{"compound": "GaN (gallium(III) nitride)", "system": "nickel interstitial, charge +2, spin 1, about C3v symmetry, nucleus: Ga with 4 N at 1.84 to 2.06 Å and 1 Ni at 2.29 Å, 2.29 Å from the atom with the most spin, mean of 3 alike", "method": "r²SCAN on HSE06 geometries", "CQ(⁶⁹Ga) [MHz]": -51.7, "net unpaired spin inside the atomic Voronoi polyhedron [electrons]": -0.005}
{"compound": "amorphous In-Ga oxide (In:Ga = 1:5)", "system": "Ga atom (bonded to 5 O at 1.84 to 2.25 Å), defect-free, quenched sample 2", "method": "HSE06 on r²SCAN geometries", "remark": "such values missed their lab check; a learned potential made the glass", "⁷¹Ga NMR quadrupolar coupling parameter C_Q [MHz]": -19.9}
{"compound": "α-gallia", "system": "substitutional manganese on the gallium site, under the most favourable growth conditions for the dopant, Δμ_Mn = -2.46 eV and Δμ_Ga = -2.29 eV relative to the elemental phases", "method": "r²SCAN with HSE06 band edges", "remark": "the defect may not keep this charge in a larger cell; an unsure finite-size correction; not checked against measurements", "E_f(q = +4, EF = E_VBM) [eV]": -2.79}
{"compound": "H interstitial in 10:1:1 (In:Ga:Zn) amorphous In-Ga-Zn oxide", "system": "EF = EC, 28 sampled sites capable of trapping electrons", "method": "r²SCAN", "remark": "a learned potential made the glass", "fraction of sites where charge state +1 has the lowest formation energy [%]": 100}
{"compound": "CH₃F* → CH₃* + F* on Al/Co-terminated CoAl(110)", "method": "RPBE//rev-vdW-DF2", "activation barrier relative to the adsorbed reactant [eV]": 0.84, "apparent activation energy relative to the gas-phase reactant [eV]": 0.94}
{"compound": "amorphous In-Zn oxide (In:Zn = 1:3)", "system": "O atom (bonded to 1 In and 3 Zn; 3.31 Å from the defect) at an O vacancy (charge 0; the missing O was bonded to 4 Zn; nearest metals Zn at 1.5 Å, Zn at 1.9 Å, Zn at 2.2 Å, Zn at 2.3 Å and Zn at 3.3 Å)", "method": "r²SCAN", "remark": "such values missed their lab check; a learned potential made the glass; includes a lasting rearrangement of the glass", "¹⁷O quadrupolar coupling constant C_Q [MHz]": 2.70, "quadrupolar asymmetry parameter ηQ": 0.20}
{"compound": "Σ77 (645)[11-2] symmetric tilt grain boundary in bcc Mo", "method": "r²SCAN", "distance from the center of the largest interstitial hole to the nearest nucleus [Å]": 2.18}
{"compound": "Co(EtCp)2 adsorbed on Si-terminated CoSi2(111)", "method": "rev-vdW-DF2", "remark": "this method missed its lab check", "adsorption energy ΔE_ads (exothermic negative) [eV]": -1.85, "formation energy (reference species: Co(s), CH₄(g), H₂(g)) [eV]": 12.69}